According to TASK on r2SCAN+rVV10 geometries, a polar Pca2_1 Hf$_{0.5}$Zr$_{0.5}$O$_{2}$(001) slab between the (110) faces of two tungsten electrodes shorted together (8 cation layers thick, ordered cation sublattice, bcc W matched to the film's in-plane cell, single-domain model with abrupt interfaces, polarization taken relative to cubic fluorite, Nb-substituted first electrode plane at the top interface, polarization pointing away from that interface) (remark: the same calculation in HSE06 missed its lab check) has an electron barrier (interface that the polarization points away from) of 1.45 eV, an electron barrier (interface that the polarization points toward) of 2.39 eV, a hole barrier (interface that the polarization points away from) of 3.92 eV and a hole barrier (interface that the polarization points toward) of 2.97 eV.

According to spin-polarized r2SCAN+rVV10 on geometries relaxed without spin, an orthorhombic (Pca2_1) Hf$_{0.5}$Zr$_{0.5}$O$_{2}$(001) ferroelectric capacitor with Ti-terminated TiN(111) electrodes at zero bias (8 cation planes thick, ordered alloy, rock-salt TiN strained to fit the film, abrupt single-domain model, polarization counted from cubic fluorite, with Ta in place of all the outermost cations and 1/2 O added for each outermost cation at its top interface, polarized toward the top interface) (remark: the same calculation in HSE06 missed its lab check) has an electron barrier (interface that the polarization points away from) of 0.88 eV, an electron barrier (interface that the polarization points toward) of 1.16 eV, a hole barrier (interface that the polarization points away from) of 3.73 eV and a hole barrier (interface that the polarization points toward) of 3.44 eV.